First-principles data

- Mg2PN3 [Cmc21], Mn substituting for P, 1 in 6: SCAN total spin magnetic moment of the cell 2 Bohr magnetons, largest on-site spin moment 1.767 Bohr magnetons
- Ru3RhAl4 [#139]: PBEsol B_0 219 GPa
- ScNaNb2O7 [C2]: PET-OMat-S (machine-learned potential) B_0 92 GPa
- EuGa2Al2 [I4/mmm]: r2SCAN density of states within about 0.2 eV of the Fermi energy 0.355 states/eV per atom, spin polarisation of the electronic states near the Fermi level 31.73 %, largest on-site spin moment 6.911 Bohr magnetons
- Fe4CoPd2Ni [#139]: WC net magnetization 1.72 μB/atom
- Nb2CN [#36], As-on-N substitution (As_N), 1/8 substitution: LDA (remark: doubtful: it includes the strain energy of another functional's geometry) ΔE_sub 4.54 eV
- Ti2TaNi2Al5 [P4/mbm]: r2SCAN mean atomic volume 14.7 Å³ per atom
- TiMoSeTe3 [#12], freestanding sheet, layer number N = 1: r2SCAN (remark: doubtful) vacuum work function 5.21 eV